| formula | method | remark | result |
|---|---|---|---|
| film of Nb3Sn(111) [Pm-3n] on Tm2O2S(0001) [P-3m1] | r2SCAN+rVV10 | this method failed a lab check: work of separation | W_sep 1.82 J/m2 |
| Cu(111) coating on Ta-terminated Ta2N(0001) | r2SCAN+rVV10 | - | W_sep 4.39 J/m2; work of adhesion (limited to the metal's work of cohesion) 3.71 J/m2; equilibrium wetting angle θeq 0 degrees; equilibrium interface separation deq 2.17 Å |
| film of BaGeF6(01-12) [R-3m] on BeSiN2(010) [Pna21], lattice match 2 | r2SCAN+rVV10 | - | W_sep 0.787 J/m2; minimum atom–atom distance between film and substrate 1.76 Å; dipole potential step across the interface -1.38 eV |
| Fm-3m InTe(111) on P-6m2 WN(0001) | r2SCAN+rVV10 | - | W_sep 2.31 J/m2; minimum atom–atom distance between film and substrate 2.62 Å; contact potential difference -0.293 eV |
| film of Bi2TeO6(010) [Cmce] on SrO(100) [Fm-3m] | r2SCAN+rVV10 | - | W_sep 1.40 J/m2; minimum atom–atom distance between film and substrate 2.29 Å; dipole potential step across the interface 3.27 eV |
| I-42m Zr3GeO8(101) on Cmce BaSiN2(010) | r2SCAN+rVV10 | - | W_sep 0.881 J/m2; minimum atom–atom distance between film and substrate 2.30 Å; dipole potential step across the interface 1.98 eV |
| film of CaZrO3(001) [Pnma] on AlGaAs2(100) [P-4m2] [zincblende (110)] | r2SCAN+rVV10 | - | W_sep 1.87 J/m2; minimum atom–atom distance between film and substrate 1.77 Å; dipole potential step across the interface -1.71 eV |
| Cmcm ZrSi2(021) on Fm-3m Al(111) | r2SCAN+rVV10 | - | W_sep 2.07 J/m2; minimum atom–atom distance between film and substrate 2.41 Å; contact potential difference 0.772 eV |
| film of SrTiO3(110) [Pm-3m] on Gd2O3(110) [Ia-3] | r2SCAN+rVV10 | - | W_sep 1.30 J/m2; minimum atom–atom distance between film and substrate 2.20 Å; dipole potential step across the interface 1.89 eV |
| film of LiGa(110) [Fd-3m] on Na2Te(111) [Fm-3m], lattice match 2 | r2SCAN+rVV10 | this method failed a lab check: work of separation | W_sep 0.513 J/m2 |
| film of NbGe2(10-10) [P6222] on AlP(110) [F-43m] | r2SCAN+rVV10 | this method failed a lab check: work of separation | W_sep 1.68 J/m2 |
| F-43m ScNiSb(100) on P4/nmm Bi2OS2(001) | r2SCAN+rVV10 | - | W_sep 1.31 J/m2; minimum atom–atom distance between film and substrate 2.21 Å; dipole potential step across the interface -0.263 eV |
| Cmcm ZrSi2(010) on P63mc BeO(10-10) | r2SCAN+rVV10 | this method failed a lab check: work of separation | W_sep 1.08 J/m2 |
| film of ZnS(110) [F-43m] on BaZnOS(010) [Cmcm] | r2SCAN+rVV10 | - | W_sep 0.324 J/m2; minimum atom–atom distance between film and substrate 2.44 Å; dipole potential step across the interface 0.726 eV |
| film of CuGaTe2(110) [I-42d] on SrMg2N2(10-11) [P-3m1] | r2SCAN+rVV10 | - | W_sep 0.735 J/m2; minimum atom–atom distance between film and substrate 1.88 Å; dipole potential step across the interface 2.18 eV |
| film of Er(10-11) [P63/mmc] on CdZnTe2(112) [P-4m2] [zincblende (110)] | r2SCAN+rVV10 | this method failed a lab check: work of separation | W_sep 1.90 J/m2 |
| film of In(001) [I4/mmm] on TmTl(100) [Pm-3m] | r2SCAN+rVV10 | - | W_sep 2.28 J/m2; minimum atom–atom distance between film and substrate 3.14 Å; contact potential difference 0.616 eV |
| film of ZrAl3(001) [I4/mmm] on RuSi(110) [P213] | r2SCAN+rVV10 | this method failed a lab check: work of separation | W_sep 3.21 J/m2 |
| P-4m2 InGaAs2(112) [zincblende (110)] on Ia-3 Tm2O3(110) | r2SCAN+rVV10 | - | W_sep 0.696 J/m2; minimum atom–atom distance between film and substrate 1.95 Å; dipole potential step across the interface 1.74 eV |
| film of TlErS2(0001) [R-3m] on CaAgP(0001) [P-62m] | r2SCAN+rVV10 | - | W_sep 1.20 J/m2; minimum atom–atom distance between film and substrate 2.80 Å; dipole potential step across the interface 0.654 eV |
| P-3m1 BaMg2Sb2(0001) on P63/mmc MoTe2(0001) | r2SCAN+rVV10 | - | W_sep 0.380 J/m2; minimum atom–atom distance between film and substrate 3.16 Å; dipole potential step across the interface -0.103 eV |
| film of GaN(0001)B [P63mc] on Li2O(111) [Fm-3m], lattice match 2 | r2SCAN+rVV10 | - | W_sep 1.82 J/m2; minimum atom–atom distance between film and substrate 1.81 Å; dipole potential step across the interface 1.22 eV |
| AgMg(110) coating on Ti2N(110) | r2SCAN+rVV10 | - | W_sep 2.31 J/m2; work of adhesion (limited to the metal's work of cohesion) 2.18 J/m2; equilibrium wetting angle θeq 0 degrees; equilibrium interface separation deq 1.69 Å |
| film of ZrSiSe(001) [P4/nmm] on ZrO2(001) [P42/nmc] | r2SCAN+rVV10 | this method failed a lab check: work of separation | W_sep 1.37 J/m2 |
| film of Ti3AlC(100) [Pm-3m] on SrNb4O6(001) [P4/mmm] | r2SCAN+rVV10 | - | W_sep 3.29 J/m2; minimum atom–atom distance between film and substrate 2.03 Å; contact potential difference 1.35 eV |
| film of MoO2(101) [P42/mnm] on Al4C3(0001) [R-3m] | r2SCAN+rVV10 | this method failed a lab check: work of separation | W_sep 1.55 J/m2 |
| film of TaAs2(20-1) [C2/m] on MgAg(110) [Pm-3m] | r2SCAN+rVV10 | - | W_sep 1.90 J/m2; minimum atom–atom distance between film and substrate 2.56 Å; contact potential difference 1.07 eV |
| film of Hf3Al3C5(0001) [P63/mmc] on Tl(10-10) [P63/mmc] | r2SCAN+rVV10 | - | W_sep 1.53 J/m2; minimum atom–atom distance between film and substrate 2.74 Å; contact potential difference -0.543 eV |
| P-62m Pd2Si(11-21) on P63/mmc Ru(0001) | r2SCAN+rVV10 | - | W_sep 4.12 J/m2; minimum atom–atom distance between film and substrate 2.38 Å; contact potential difference -0.0481 eV |
| film of Si2N2O(010) [Cmc21] on AgCoO2(0001) [P63/mmc] | r2SCAN+rVV10 | - | W_sep 1.71 J/m2; minimum atom–atom distance between film and substrate 2.12 Å; dipole potential step across the interface 0.904 eV |
| film of NbSe2(0001) [P63/mmc] on Be(10-11) [P63/mmc], lattice match 3 | r2SCAN+rVV10 | - | W_sep 0.752 J/m2; minimum atom–atom distance between film and substrate 2.22 Å; contact potential difference 0.626 eV |
| film of BN(0001) [P63/mmc] on HgCdTe2(100) [P-4m2] [zincblende (110)], lattice match 2 | r2SCAN+rVV10 | - | W_sep 0.213 J/m2; minimum atom–atom distance between film and substrate 3.58 Å; dipole potential step across the interface -0.127 eV |